Computed values

tetragonal Ti-Pt compound Ti<sub>3</sub>Pt<sub>4</sub> (I4/mmm, No. 139)
functional: PET-OMat-S (machine-learned potential)
frequency of the lowest Γ-point optical mode (negative values denote imaginary frequencies): 59.86 1/cm

hexagonal Ti-Ag-Ga compound TiAg<sub>2</sub>Ga (P6<sub>3</sub>/mmc, No. 194)
functional: SevenNet-l3i5 (machine-learned potential)
frequency of the lowest Γ-point optical mode (negative values denote imaginary frequencies): -43.12 1/cm

orthorhombic vanadium chromium boride VCr<sub>3</sub>B<sub>2</sub> (Fmm2, No. 42), +1.6% uniaxial strain along [001]
functional: HSE06
frequency of the lowest Γ-point optical mode (negative values denote imaginary frequencies): -184.4 1/cm

orthorhombic Pd-Ag compound PdAg<sub>5</sub> (Cmmm, No. 65), +2.4% biaxial strain in the (100) plane
functional: PET-MAD-S 1.6 (machine-learned potential)
frequency of the lowest Γ-point optical mode (negative values denote imaginary frequencies): 78.93 1/cm

delta-Al<sub>3</sub>Ni<sub>2</sub>, +1.5% shear strain between [0001] and [11-20]
functional: HSE06
frequency of the lowest Γ-point optical mode (negative values denote imaginary frequencies): 204.8 1/cm

tetragonal Mg-Cd-Zn-Sn compound Mg<sub>5</sub>CdZn<sub>4</sub>Sn<sub>2</sub> (I4/mmm, No. 139), +2.4% biaxial strain in the (001) plane
functional: r²SCAN
frequency of the lowest Γ-point optical mode (negative values denote imaginary frequencies): 23.74 1/cm

monoclinic titanium molybdenum zirconium nitride Ti<sub>2</sub>MoZr<sub>6</sub>N<sub>3</sub> (C2/m, No. 12), -3% uniaxial strain along [010]
functional: PBEsol
frequency of the lowest Γ-point optical mode (negative values denote imaginary frequencies): 81.66 1/cm

PtCu3 (R-3m)
functional: r²SCAN
frequency of the lowest Γ-point optical mode (negative values denote imaginary frequencies): 66.39 1/cm

tetragonal germanium disulfide (GeS<sub>2</sub>) (I-42d, No. 122), -1.5% biaxial strain in the (001) plane
functional: HSE06
frequency of the lowest Γ-point optical mode (negative values denote imaginary frequencies): 98.85 1/cm

B20 NiSi (P213), -3% biaxial strain in the (001) plane, other dimensions held
functional: PBEsol
frequency of the lowest Γ-point optical mode (negative values denote imaginary frequencies): 110.2 1/cm

orthorhombic GaAl<sub>3</sub>AsSb<sub>3</sub> (Amm2, No. 38), at 1 GPa
functional: r²SCAN
frequency of the lowest Γ-point optical mode (negative values denote imaginary frequencies): 50.86 1/cm

ZrNbF6 (Fm-3m), on the lattice of TiNbF6
functional: PBEsol
frequency of the lowest Γ-point optical mode (negative values denote imaginary frequencies): -84.58 1/cm

K2PdS2 (Cmc21)
functional: SevenNet-0 (machine-learned potential)
frequency of the lowest Γ-point optical mode (negative values denote imaginary frequencies): 28.47 1/cm

rhombohedral SbGaF<sub>6</sub> (R-3, No. 148), on the lattice of SbAlF6
functional: PET-MAD-S 1.6+D3(BJ) (machine-learned potential)
frequency of the lowest Γ-point optical mode (negative values denote imaginary frequencies): 101.6 1/cm

cubic Mg-Sc-Ru-Cu compound MgScRuCu (F-43m, No. 216)
functional: MACE-MPA-0 (machine-learned potential)
frequency of the lowest Γ-point optical mode (negative values denote imaginary frequencies): 125.8 1/cm

trigonal SnW<sub>4</sub>S<sub>3</sub>Se<sub>7</sub> (P3m1, No. 156)
functional: GFN1-xTB (tight binding)
frequency of the lowest Γ-point optical mode (negative values denote imaginary frequencies): 15.15 1/cm

orthorhombic Mg<sub>2</sub>Zn<sub>2</sub>STe<sub>3</sub> (Pmm2, No. 25), +3% uniaxial strain along [100]
functional: PBEsol
frequency of the lowest Γ-point optical mode (negative values denote imaginary frequencies): 45.81 1/cm

trigonal CrMoSi<sub>4</sub>C<sub>6</sub> (P3m1, No. 156)
functional: MACE-MPA-0 (machine-learned potential)
frequency of the lowest Γ-point optical mode (negative values denote imaginary frequencies): 75.58 1/cm

Ba2BiNbO6 (C2/m), +1.6% uniaxial strain along [001]
functional: PBEsol
frequency of the lowest Γ-point optical mode (negative values denote imaginary frequencies): 62.69 1/cm
average electronic part of the relative permittivity: 6.085
isotropically averaged refractive index n(λ → ∞): 2.467

hexagonal potassium chloride (KCl) (P6<sub>3</sub>/mmc, No. 194)
functional: HSE06
frequency of the lowest Γ-point optical mode (negative values denote imaginary frequencies): 61.45 1/cm

V<sub>2</sub>GaC MAX phase, +1.5% biaxial strain in the (0001) plane
functional: SevenNet-0 (machine-learned potential)
frequency of the lowest Γ-point optical mode (negative values denote imaginary frequencies): 64.87 1/cm

hexagonal yttrium niobium nitride YNbN<sub>2</sub> (P6<sub>3</sub>/mmc, No. 194), +4.5% biaxial strain in the (0001) plane, other dimensions held
functional: PET-OMAD-S (machine-learned potential)
frequency of the lowest Γ-point optical mode (negative values denote imaginary frequencies): 106.4 1/cm

hexagonal Cu-Ag compound CuAg (P6/mmm, No. 191)
functional: PET-OMat-S (machine-learned potential)
frequency of the lowest Γ-point optical mode (negative values denote imaginary frequencies): -58.73 1/cm

tetragonal silicon ditelluride (SiTe<sub>2</sub>) (I-42d, No. 122), +0.8% uniaxial strain along [001]
functional: r²SCAN
frequency of the lowest Γ-point optical mode (negative values denote imaginary frequencies): 46.76 1/cm
isotropic average of the lattice thermal conductivity tensor at room temperature: 3.070 W m⁻¹ K⁻¹
κ<sub>lat</sub> ⊥ c at room temperature: 2.794 W m⁻¹ K⁻¹
c-axis lattice thermal conductivity at room temperature: 3.621 W m⁻¹ K⁻¹
average lattice thermal conductivity of the isotopically pure crystal at room temperature: 3.176 W m⁻¹ K⁻¹

AgGa3As2Se2 (P-4m2)
functional: PET-MAD-S 1.6 (machine-learned potential)
frequency of the lowest Γ-point optical mode (negative values denote imaginary frequencies): 37.08 1/cm

hexagonal lithium beryllium phosphide LiBeP (P6<sub>3</sub>/mmc, No. 194)
functional: PBEsol
frequency of the lowest Γ-point optical mode (negative values denote imaginary frequencies): 122.4 1/cm
average electronic part of the relative permittivity: 10.75
isotropic average of the lattice thermal conductivity tensor at room temperature: 6.312 W m⁻¹ K⁻¹
κ<sub>lat</sub> ⊥ c at room temperature: 8.449 W m⁻¹ K⁻¹
average lattice thermal conductivity of the isotopically pure crystal at room temperature: 6.394 W m⁻¹ K⁻¹
isotropically averaged refractive index n(λ → ∞): 3.279

tetragonal silver gold germanide Ag<sub>4</sub>Au<sub>4</sub>Ge (I4/mmm, No. 139)
functional: r²SCAN
frequency of the lowest Γ-point optical mode (negative values denote imaginary frequencies): 51.31 1/cm

tetragonal KNiF<sub>2</sub>Cl<sub>2</sub> (P4/mmm, No. 123)
functional: PET-OMat-S (machine-learned potential)
frequency of the lowest Γ-point optical mode (negative values denote imaginary frequencies): 69.67 1/cm

cubic Cr-Fe-Pt compound CrFe<sub>4</sub>Pt (F-43m, No. 216)
functional: r²SCAN
frequency of the lowest Γ-point optical mode (negative values denote imaginary frequencies): 117.2 1/cm

lonsdaleite silicon, +1% uniaxial strain along [0001], other dimensions held
functional: PBEsol
frequency of the lowest Γ-point optical mode (negative values denote imaginary frequencies): 98.62 1/cm

monoclinic Ca<sub>3</sub>AlGa<sub>2</sub>Si<sub>2</sub>NbO<sub>14</sub> (C2, No. 5), +1% uniaxial strain along [100]
functional: PBEsol
frequency of the lowest Γ-point optical mode (negative values denote imaginary frequencies): 52.27 1/cm
average electronic part of the relative permittivity: 3.561
isotropically averaged refractive index n(λ → ∞): 1.887

hexagonal Mn<sub>3</sub>Sn
functional: r²SCAN
frequency of the lowest Γ-point optical mode (negative values denote imaginary frequencies): 100.3 1/cm